Computed values

| formula | space group | case | method | remark | result |
|---|---|---|---|---|---|
| ordered In₀.₅Ga₀.₅Se | - | 2D form, biaxially strained in plane by -1.5% | MACE-MPA-0 (machine-learned potential) | - | strain energy per atom 3.877 meV atom⁻¹; mean in-plane stress (σxx + σyy)/2 (negative in compression) -1.265 N/m |
| TaNbN | P3m1, no. 156 | - | PET-OMat-S (machine-learned potential) | - | ΔEf -0.82 eV/atom |
| Ti4Si3Ge | Cmmm | +2.4% shear strain between [010] and [001] | r²SCAN | - | near-Fermi-level density of states (DOS, window half-width ≈ 0.2 eV) 0.492 states/eV per atom |
| O'3-sodium nickel oxide | - | - | PBE+U | - | theoretical energy band gap 0.41 eV |
| Pb₂ZnF₆ | I4/mmm, no. 139 | at a pressure of 5 GPa | rVV10 | - | mean atomic volume 13.4 Å^3/atom |
| AgP₂SbSe₆ | C2, no. 5 | - | LDA | doubtful | effective mass of electrons 0.21 m_0 |
| lanthanum yttrium oxide (LaYO₃) | P3m1, no. 156 | - | PW91 | - | theoretical Eg^dir 4.425 eV |
| TiSiN2O | Cc | +1% uniaxial strain along [001], other dimensions held | HSEsol | - | theoretical energy band gap 3.72 eV |